Calculated properties

Formula; Symmetry; Case; Method; EA [eV]
SrPdTe; I41md, #109; (110) facet, 4.7 Å film; PBEsol; 3.34
AgInSeTe; Cc, #9; (010) facet, 4.4 Å film; PBEsol; 3.97
ZrTiSe2Te2; -; atomically thin sheet; HSE06; 4.99
SrHN; Pnma, #62; (001) facet, 11.1 Å film; HSEsol; 0.95